Hf on Mo's site beside O on S's site in free-standing monolayer 2H-MoS₂ was studied in DFT-HSE06 (remark: a lower bound, as the guest's own compounds aren't counted; not checked against measurements), where its formation energy when neutral (Mo-rich, with Hf from hcp Hf and O from O2 gas) equals -3.12 eV and its formation energy when neutral (S-rich, with Hf from hcp Hf and O from O2 gas) equals -4.58 eV.
Pt_S point defect in suspended monolayer 1T-HfS₂ was studied in r2SCAN+rVV10 (remark: not checked against measurements), where its formation energy when neutral (from fcc Pt and α-S) equals 2.54 eV.